harmonic transition-state theory on RPBE//rev-vdW-DF2 gives the reaction AlH(CH3)2I* → AlH(CH3)I* + CH3* on Al/Cu-terminated η2-CuAl(001) (axes b < c < a) (remark: the saddle is mainly another motion than the bond's breaking) a log10 of the forward rate constant in s⁻¹ at 200 °C of 2.6, a log10 of the forward rate constant in s⁻¹ at 300 °C of 4.2, a log10 of the forward rate constant in s⁻¹ at 400 °C of 5.3 and a log10 of the backward rate constant in site⁻¹ s⁻¹ at 300 °C and unit coverages of 1.3. harmonic transition-state theory on rev-vdW-DF2 gives the reaction Hf(NH3)CpCl2* → Hf(NH2)CpCl2* + H* on Hf/N-terminated HfN(100) (remark: this method missed its lab check on barriers; the barrier may be too low, as DFT didn't follow the whole path) a log10 of the forward rate constant in s⁻¹ at 200 °C of 7.6, a log10 of the forward rate constant in s⁻¹ at 300 °C of 8.5, a log10 of the forward rate constant in s⁻¹ at 400 °C of 9.2 and a log10 of the backward rate constant in site⁻¹ s⁻¹ at 300 °C and unit coverages of -7.8. harmonic transition-state theory on RPBE//rev-vdW-DF2 predicts that the reaction MoH2Cp2* + H* → MoHCp2* + H2* on Mo(321) precovered with 10.8 H per nm² (1.67 nm² cell) (remark: an adsorbate's ring lies on the surface, and has nearly left its metal; the barrier may be too high, as the path starts above the reactants' lowest state; may be too fast, as any rise to the separated fragments isn't counted) has a log10 k_fwd (s⁻¹ per site, unit coverages) at 200 °C of -9.6, a log10 k_fwd (s⁻¹ per site, unit coverages) at 300 °C of -5.6 and a log10 k_fwd (s⁻¹ per site, unit coverages) at 400 °C of -2.8. harmonic transition-state theory on rev-vdW-DF2 predicts that cleavage of hydrogen from surface-bound CH3NCH2, with CH3NCH and H both staying adsorbed, on NiAl(100) terminated by aluminum (remark: this method missed its lab check on barriers) has a log10 of the forward rate constant in s⁻¹ at 200 °C of 8.2, a log10 of the forward rate constant in s⁻¹ at 300 °C of 9.2, a log10 of the forward rate constant in s⁻¹ at 400 °C of 9.9, a log10 of the backward rate constant in site⁻¹ s⁻¹ at 300 °C and unit coverages of 5.4 and a log₁₀ of the surface reaction probability per collision from the gas phase at 300 °C of 0.0. harmonic transition-state theory on RPBE//rev-vdW-DF2 predicts that the reaction Ru(EtCp)(dmpd)* → Ru(EtCp)* + dmpd* on Ru(10-15) precovered with 1.2 dmpd per nm² (1.69 nm² cell, dmpd: 2,4-dimethylpentadienyl) (remark: may be too fast, as any rise to the separated fragments isn't counted; the reactant is unbound in this method, so this means little) has a log10 of the forward rate constant in s⁻¹ at 200 °C of 10.9, a log10 of the forward rate constant in s⁻¹ at 300 °C of 11.3 and a log10 of the forward rate constant in s⁻¹ at 400 °C of 11.6. harmonic transition-state theory on r2SCAN+rVV10//rev-vdW-DF2 predicts that Cl transfer from adsorbed SiCl4 to the surface, leaving adsorbed SiCl3, on Si-terminated C54-TiSi2(111) already bearing 8.8 CH3 per square nanometer (1.36 nm² surface supercell) (remark: the same calculation in rev-vdW-DF2 missed its lab check on clean surfaces' barriers; the surface itself rearranges; may include a further rebuilding of the surface; the barrier may be too low, as DFT didn't follow the whole path; may be too fast, as any rise to the separated fragments isn't counted) has a log10 of the forward rate constant in s⁻¹ at 200 °C of -6.4, a log10 of the forward rate constant in s⁻¹ at 300 °C of -3.0, a log10 of the forward rate constant in s⁻¹ at 400 °C of -0.7 and a log10 of the unblocked reaction probability per gas-surface encounter at 300 °C (no blocking by the layer) of -15.9. harmonic transition-state theory on RPBE//rev-vdW-DF2 predicts that the reaction Ti(CH3)Cl3* → TiCl3* + CH3* on Al-terminated γ-TiAl(110) precovered with 17.5 Al per nm² (1.37 nm² surface supercell) (remark: the path may rise further; only an estimate, as no saddle converged; may be too fast, as any rise to the separated fragments isn't counted; the reactant is unbound in this method, so this means little) has a log10 of the forward rate constant in s⁻¹ at 200 °C of 10.8, a log10 of the forward rate constant in s⁻¹ at 300 °C of 11.1 and a log10 of the forward rate constant in s⁻¹ at 400 °C of 11.3. harmonic transition-state theory on r2SCAN+rVV10//rev-vdW-DF2 gives the reaction Rh(MeCp)(chd)* → Rh(MeCp)* + chd* on Rh(111) precovered with 10.2 H per nm² (1.57 nm² cell, chd: 1,3-cyclohexadiene) (remark: the same calculation in rev-vdW-DF2 missed its lab check on clean surfaces' barriers; the saddle is mainly another motion than the bond's breaking; the slab's lower magnetic state isn't used; may be too fast, as any rise to the separated fragments isn't counted) a log10 of the forward rate constant in s⁻¹ at 200 °C of -3.0, a log10 of the forward rate constant in s⁻¹ at 300 °C of -0.3 and a log10 of the forward rate constant in s⁻¹ at 400 °C of 1.6. harmonic transition-state theory on r2SCAN+rVV10//rev-vdW-DF2 gives the decomposition of SiH2I2* to SiHI2* + H* over silicon-terminated tetragonal MoSi2(112) with preadsorbed bromine (6.5 atoms/nm²) (1.24 nm² surface supercell) (remark: the same calculation in rev-vdW-DF2 missed its lab check on clean surfaces' barriers; the surface itself rearranges; the layer has a lower arrangement that the search missed; the layer rearranges into a higher form than its reference, and a lower one may exist) a log10 of the forward rate constant in s⁻¹ at 200 °C of -2.5, a log10 of the forward rate constant in s⁻¹ at 300 °C of 0.2 and a log10 of the forward rate constant in s⁻¹ at 400 °C of 2.1. harmonic transition-state theory on optB88-vdW//rev-vdW-DF2 gives the TaN(10-11) surface reaction Ta(CH3)(NH3)Cl2* → Ta(CH3)(NH2)Cl2* + H* (ε phase, N-terminated slab) (remark: the same calculation in rev-vdW-DF2 missed its lab check on barriers) a log10 of the forward rate constant in s⁻¹ at 200 °C of 4.7, a log10 of the forward rate constant in s⁻¹ at 300 °C of 6.2 and a log10 of the forward rate constant in s⁻¹ at 400 °C of 7.2. harmonic transition-state theory on optB88-vdW//rev-vdW-DF2 gives the surface reaction SiCl4_ad → SiCl3_ad + Cl_ad on Si-terminated Mo3Si(110) in the presence of 7.4 coadsorbed Br per nm² (1.35 nm² surface supercell) (remark: the same calculation in rev-vdW-DF2 missed its lab check on clean surfaces' barriers; the saddle has no imaginary mode on a rigid slab; the layer rearranges into a higher form than its reference, and a lower one may exist; a lower path may have been missed; may be too fast, as any rise to the separated fragments isn't counted) a log10 of the forward rate constant in s⁻¹ at 200 °C of -15.2, a log10 of the forward rate constant in s⁻¹ at 300 °C of -10.5, a log10 of the forward rate constant in s⁻¹ at 400 °C of -7.2 and a log10 of the unblocked reaction probability per gas-surface encounter at 300 °C (no blocking by the layer) of -22.5. harmonic transition-state theory on RPBE//rev-vdW-DF2 predicts that the AlI3* → AlI2* + I* step on Al/Sc-terminated Al3Sc(111) carrying 2.5 preadsorbed N,N'-dimethylacetamidinate (Me-amd) ligands per nm² (2.03 nm² cell, Me-amd: N,N'-dimethylacetamidinate) (remark: an adsorbed state may be short-lived; it may split as it lands; may be too fast, as any rise to the separated fragments isn't counted) has a log10 of the forward rate constant in s⁻¹ at 200 °C of 10.6, a log10 of the forward rate constant in s⁻¹ at 300 °C of 11.0 and a log10 of the forward rate constant in s⁻¹ at 400 °C of 11.2. harmonic transition-state theory on rev-vdW-DF2 gives the reaction AlCpCl* → Al(Cp)* + Cl* on Al/Ru-terminated RuAl(110) (remark: this method missed its lab check on barriers; an adsorbate's ring lies on the surface, and has nearly left its metal) a log10 of the forward rate constant in s⁻¹ at 200 °C of 7.8, a log10 of the forward rate constant in s⁻¹ at 300 °C of 8.5, a log10 of the forward rate constant in s⁻¹ at 400 °C of 9.1 and a log10 of the backward rate constant in site⁻¹ s⁻¹ at 300 °C and unit coverages of 12.4. harmonic transition-state theory on RPBE//rev-vdW-DF2 predicts that the elementary step Ir(CH2CHCH2)3* + O* → Ir(CH2CHCH2)2(CH2CHCH)* + OH* on Ir(100) (remark: a lower path, on which other bonds change too, may exist) has a log10 k_fwd (s⁻¹ per site, unit coverages) at 200 °C of 8.8, a log10 k_fwd (s⁻¹ per site, unit coverages) at 300 °C of 9.5, a log10 k_fwd (s⁻¹ per site, unit coverages) at 400 °C of 10.0 and a log10 of the backward rate constant in site⁻¹ s⁻¹ at 300 °C and unit coverages of -13.8. harmonic transition-state theory on optB88-vdW//rev-vdW-DF2 predicts that the elementary step CHOH* → CH* + OH* over Al/Cu-terminated CuAl2(101) (θ phase) (remark: the same calculation in rev-vdW-DF2 missed its lab check on barriers) has a log10 of the forward rate constant in s⁻¹ at 200 °C of 10.6, a log10 of the forward rate constant in s⁻¹ at 300 °C of 11.2, a log10 of the forward rate constant in s⁻¹ at 400 °C of 11.5 and a log10 of the backward rate constant in site⁻¹ s⁻¹ at 300 °C and unit coverages of -2.4. harmonic transition-state theory on optB88-vdW//rev-vdW-DF2 gives the reaction SiFN(CH3)2* → SiN(CH3)2* + F* on Si-terminated ZrSi2(021) (axes c < a < b) (remark: the same calculation in rev-vdW-DF2 missed its lab check on barriers; the barrier may be too low, as DFT didn't follow the whole path) a log10 of the forward rate constant in s⁻¹ at 200 °C of 7.9, a log10 of the forward rate constant in s⁻¹ at 300 °C of 8.8, a log10 of the forward rate constant in s⁻¹ at 400 °C of 9.5 and a log10 of the backward rate constant in site⁻¹ s⁻¹ at 300 °C and unit coverages of 5.8. harmonic transition-state theory on RPBE//rev-vdW-DF2 gives the reaction Si2H6(a) + Br(a) → SiH3SiH2(a) + HBr(a) on Si-terminated (112) tetragonal WSi2 precovered to 6.4 Br per nm² (1.24 nm² surface supercell) (remark: the surface itself rearranges; the layer rearranges into a higher form than its reference, and a lower one may exist; the layer has a lower arrangement that the search missed) a log10 k_fwd (s⁻¹ per site, unit coverages) at 200 °C of -14.3, a log10 k_fwd (s⁻¹ per site, unit coverages) at 300 °C of -9.7 and a log10 k_fwd (s⁻¹ per site, unit coverages) at 400 °C of -6.4. harmonic transition-state theory on r2SCAN+rVV10//rev-vdW-DF2 predicts that the surface reaction Ni(CH2CHCH2)2_ad → Ni(CH2CHCH2)(CH2CHCH)_ad + H_ad on Si-terminated NiSi2(111) in the presence of 5.2 coadsorbed I per nm² (1.15 nm² surface supercell) (remark: the same calculation in rev-vdW-DF2 missed its lab check on clean surfaces' barriers; may be too fast, as any rise to the separated fragments isn't counted) has a log10 of the forward rate constant in s⁻¹ at 200 °C of 5.7, a log10 of the forward rate constant in s⁻¹ at 300 °C of 6.9, a log10 of the forward rate constant in s⁻¹ at 400 °C of 7.9 and a log10 of the unblocked reaction probability per gas-surface encounter at 300 °C (no blocking by the layer) of 0.0. harmonic transition-state theory on RPBE//rev-vdW-DF2 predicts that the reaction Co(iPr-amd)2* → Co(iPr-amd)* + iPr-amd* on Si-terminated CoSi2(111) precovered with 4.0 I per nm² (1.49 nm² cell, iPr-amd: N,N'-diisopropylacetamidinate) (remark: a lower path may have been missed; may be too fast, as any rise to the separated fragments isn't counted; may be bound too weakly, as this method favours another spin; the reactant is unbound in this method, so this means little) has a log10 of the forward rate constant in s⁻¹ at 200 °C of -21.0, a log10 of the forward rate constant in s⁻¹ at 300 °C of -15.5 and a log10 of the forward rate constant in s⁻¹ at 400 °C of -11.6. harmonic transition-state theory on r2SCAN+rVV10//rev-vdW-DF2 gives the reaction cyclo[C(CH3)CH(Si)CHCHCH]* → (MeCp)* + Si* on Sc/Si-terminated ScSi(010) (axes c < a < b) (remark: the same calculation in rev-vdW-DF2 missed its lab check on barriers; no saddle, as the path falls straight to the products) a log10 of the forward rate constant in s⁻¹ at 200 °C of 11.2, a log10 of the forward rate constant in s⁻¹ at 300 °C of 11.4, a log10 of the forward rate constant in s⁻¹ at 400 °C of 11.5 and a log10 of the backward rate constant in site⁻¹ s⁻¹ at 300 °C and unit coverages of -2.3. harmonic transition-state theory on RPBE//rev-vdW-DF2 gives the reaction ZrCp2Cl2* + AlH3* → ZrCp2Cl* + AlH3Cl* on Al-terminated D023-ZrAl3(110) a log10 k_fwd (s⁻¹ per site, unit coverages) at 200 °C of 0.3, a log10 k_fwd (s⁻¹ per site, unit coverages) at 300 °C of 2.2, a log10 k_fwd (s⁻¹ per site, unit coverages) at 400 °C of 3.6 and a log10 of the backward rate constant in site⁻¹ s⁻¹ at 300 °C and unit coverages of 3.2. harmonic transition-state theory on rev-vdW-DF2 predicts that the reaction SiH3N(CH3)2* → N(CH3)2* + SiH3* on Ni/Si-terminated NiSi(111) precovered with 1.9 dmap per nm² (1.54 nm² cell, dmap: 1-dimethylamino-2-propoxide) (remark: this method missed its lab check on clean surfaces' barriers; an adsorbed state may be short-lived; the layer has a lower arrangement that the search missed; may be too fast, as any rise to the separated fragments isn't counted) has a log10 of the forward rate constant in s⁻¹ at 200 °C of 9.4, a log10 of the forward rate constant in s⁻¹ at 300 °C of 10.0 and a log10 of the forward rate constant in s⁻¹ at 400 °C of 10.5. harmonic transition-state theory on RPBE//rev-vdW-DF2 gives cleavage of hydrogen from surface-bound CH3CH2CH2, with CH3CH2CH and H both staying adsorbed, on Mo5Si3(110) terminated by silicon (remark: the barrier may be too low, as DFT didn't follow the whole path) a log10 of the forward rate constant in s⁻¹ at 200 °C of 5.4, a log10 of the forward rate constant in s⁻¹ at 300 °C of 6.7, a log10 of the forward rate constant in s⁻¹ at 400 °C of 7.7 and a log10 of the backward rate constant in site⁻¹ s⁻¹ at 300 °C and unit coverages of 4.4. harmonic transition-state theory on optB88-vdW//rev-vdW-DF2 gives the Langmuir–Hinshelwood reaction between Mo(NH2)Br4* and H* giving Mo(NH2)Br3* and HBr* on Mo/N-terminated beta-Mo2N(001) (remark: the same calculation in rev-vdW-DF2 missed its lab check on barriers; the path's real top is probably higher; only an estimate, as no saddle converged) a log10 k_fwd (s⁻¹ per site, unit coverages) at 200 °C of -10.4, a log10 k_fwd (s⁻¹ per site, unit coverages) at 300 °C of -6.1, a log10 k_fwd (s⁻¹ per site, unit coverages) at 400 °C of -3.0 and a log10 of the backward rate constant in site⁻¹ s⁻¹ at 300 °C and unit coverages of 4.4. harmonic transition-state theory on RPBE//rev-vdW-DF2 gives the reaction Al(CH3)2Cl* → Al(CH3)Cl* + CH3* on Al/Ir-terminated IrAl(110) precovered with 7.8 CH3 per nm² (1.02 nm² cell) (remark: the barrier may be too high, as the path starts above the reactants' lowest state; a structure isn't fully relaxed; may be too fast, as any rise to the separated fragments isn't counted; the reactant is unbound in this method, so this means little) a log10 of the forward rate constant in s⁻¹ at 200 °C of -23.0, a log10 of the forward rate constant in s⁻¹ at 300 °C of -17.0 and a log10 of the forward rate constant in s⁻¹ at 400 °C of -12.8. harmonic transition-state theory on rev-vdW-DF2 gives *CH3CH2I → *CH3CHI + *H over Co(0001) (remark: this method missed its lab check on barriers; the path may rise further; only an estimate, as no saddle converged; a reactant or product has no intact minimum; further bonds break past the saddle) a log10 of the forward rate constant in s⁻¹ at 200 °C of 11.9, a log10 of the forward rate constant in s⁻¹ at 300 °C of 11.9, a log10 of the forward rate constant in s⁻¹ at 400 °C of 11.9 and a log₁₀ of the surface reaction probability per collision from the gas phase at 300 °C of 0.0. harmonic transition-state theory on optB88-vdW//rev-vdW-DF2 predicts that the reaction SiHCl3* → SiHCl2* + Cl* on Ru/Si-terminated CsCl-type RuSi(110) precovered with 6.2 CO per nm² (0.97 nm² cell) (remark: the same calculation in rev-vdW-DF2 missed its lab check on clean surfaces' barriers; DFT didn't follow the whole path) has a log10 of the forward rate constant in s⁻¹ at 200 °C of -3.6, a log10 of the forward rate constant in s⁻¹ at 300 °C of -1.1, a log10 of the forward rate constant in s⁻¹ at 400 °C of 0.8 and a log10 of the unblocked reaction probability per gas-surface encounter at 300 °C (no blocking by the layer) of -11.8. harmonic transition-state theory on optB88-vdW//rev-vdW-DF2 predicts that the reaction SiHCl3* → SiHCl2* + Cl* on Si-terminated PtSi(011) (axes b < a < c) precovered with 3.8 CH2CHCH2 per nm² (1.58 nm² surface supercell) (remark: the same calculation in rev-vdW-DF2 missed its lab check on clean surfaces' barriers; the barrier may be too high, as the path starts above the reactants' lowest state; the layer rearranges into a higher form than its reference, and a lower one may exist; DFT didn't follow the whole path) has a log10 of the forward rate constant in s⁻¹ at 200 °C of -3.3, a log10 of the forward rate constant in s⁻¹ at 300 °C of -0.8, a log10 of the forward rate constant in s⁻¹ at 400 °C of 1.0, a log10 of the backward rate constant in site⁻¹ s⁻¹ at 300 °C and unit coverages of -9.6 and a log10 of the unblocked reaction probability per gas-surface encounter at 300 °C (no blocking by the layer) of -12.0.